Calculated properties

Within LAK, Zn4HfSiO8 (space group I-4) is found to have a calculated band gap of 3.2 eV.
cubic TiPbO3 was studied in optB88-vdW, where its calculated band gap equals 1.6 eV.
Within GGA-PBE, rhombohedral Bi (space group R-3m) (+1.5% shear strain between [0001] and [11-20]) (remark: doubtful: the average over energy may be far from the value at the Fermi level itself, and can even change the other way) is found to have a density of states within about 0.2 eV of the Fermi level of 0.081 states/eV per atom.
BiSnInAg9 (space group Amm2, No. 38) (ε_[100] = +0.75%, uniaxial) was studied in GGA-PBE, where its density of states within about 0.4 eV of the Fermi level equals 0.280 states/eV per atom.
GeSbSe (space group Pnna, No. 52) was studied in PET-OMAD-S+D3(BJ) (machine-learned potential) (remark: without LO-TO splitting), where its highest zone-center phonon frequency equals 299 cm⁻¹.
GeSiO4 (space group Cmmm) (+2% uniaxial strain along [100]) was studied in MACE-MPA-0 (machine-learned potential), where its energy relative to the unstrained cell equals 4.731 meV/atom and its uniaxial stress, positive in tension equals 8.388 GPa.
ZnCd2N2 (space group I4/mmm, No. 139) was studied in GGA-PBEsol, where its elastic constant C33 equals 202.4 GPa, its elastic constant C44 equals 15.17 GPa, its Poisson's ratio (Hill average) equals 0.381, its longitudinal speed of sound in a polycrystal equals 4.511 km/s, its transverse speed of sound in a polycrystal equals 1.976 km/s and its elastic Debye temperature equals 272.6 K.
Cd2STe (space group P-4m2, No. 115) (biaxially strained by +1.5% in the (110) plane) was studied in PET-OMat-S (machine-learned potential), where its lowest optical phonon at the zone centre (negative if imaginary) equals 41.34 cm⁻¹.